First-principles data

When oxygen vacancies in GaInO$_{4}$Zn [R3m, #160] (ordered model, (1 Ga + 3 In)-coordinated O site, charge +2, no free-carrier scattering, 1e20 defects/cm³) is calculated with r²SCAN + T-matrix and Boltzmann transport (remark: this method missed its lab check on dopants that give free carriers; the defect's scattering is probably a little low; the real, disordered material conducts heat much less well; a lower structure may have been missed; this charge state may not be the stable one), the mean defect-induced phonon scattering rate at 0.5 THz is 0.028 ns⁻¹ and the mean defect-induced phonon scattering rate at 1 THz is 0.48 ns⁻¹.